With MACE-MPA-0 (machine-learned potential), we obtain for Ru3Cu2Ag (P3m1, no. 156) an E_form of 0.26 eV/atom.
Calculations on TiSi3C4 (P-4m2) with GFN1-xTB (tight binding) yield a harmonic mean of the directional hole effective masses of 1.223 m_e, a Voigt–Reuss–Hill shear modulus of 85.69 GPa, a polycrystalline Young's modulus (Hill) of 222.7 GPa, a C11 of 362.7 GPa and a C12 of 75.33 GPa.
With DFT-LDA, we obtain for L12 Ni3Ge (Pm-3m) (-4.5% biaxial strain in the (111) plane) a volume of 10.0 Å³/atom.
Calculations on Lu3H3I2ClBr3 (Cm, no. 8) with PET-OMat-S+D3(BJ) (machine-learned potential) yield a Voigt–Reuss–Hill shear modulus of 18.84 GPa, a polycrystalline Young's modulus (Hill) of 46.52 GPa and a Poisson's ratio (Hill) of 0.235.
Calculations on SrNi2Al3 (P6/mmm, no. 191) with r²SCAN yield a D_calc of 4.622 g/cm3, a mean nearest-neighbor separation of 2.631 angstrom, a unit cell dimension a of 5.505 angstrom, a unit cell dimension c of 3.915 angstrom and a mean Ni-site bond distance (CN = 6) of 2.521 angstrom.
With HSE, we obtain for Cu2Ti4SbP5 (Fmm2, no. 42) a volume of 15.2 Å³/atom.
With PET-OMAD-S (machine-learned potential), we obtain for In2GaPAs2 (Imm2, no. 44) a Voigt–Reuss–Hill shear modulus of 28.97 GPa, a polycrystalline Young's modulus (Hill) of 74.88 GPa, a Poisson's ratio (Hill) of 0.292, an empirically predicted hardness HV of 4.375 GPa, a polycrystalline P-wave velocity of 4.336 km s⁻¹ and an isotropic aggregate VS of 2.349 km s⁻¹.
With DFT-LDA, we obtain for ScPt2Ni (Cmmm, no. 65) a near-Fermi-level density of states (DOS, window half-width ≈ 0.4 eV) of 0.844 states/eV per atom and a largest local spin magnetic moment μ_spin of 0.000 μ_B.
With r²SCAN+D3(BJ), we obtain for Sc2O2ClBr (Pmm2, no. 25) a volume of 19.3 Å³/atom.
With GGA-PBEsol, we obtain for SnCdS2 (C2) a D_calc of 5.182 g/cm3, a unit cell dimension a of 6.705 angstrom, a conventional unit cell angle β of 104.7 degrees and a mean Cd-site bond distance (CN = 4) of 2.573 angstrom.
With r²SCAN, we obtain for Mg3Zn2Te5 (I-4m2, no. 119) a volume of 31.7 Å³/atom.
Calculations on Cu2C (Fm-3m, no. 225) with MS2 yield an E_form of 1.01 eV/atom.